According to DFT-r2SCAN, wolframite-type ScNbO4 [P2/c] has a θD from elastic constants of 559.9 K.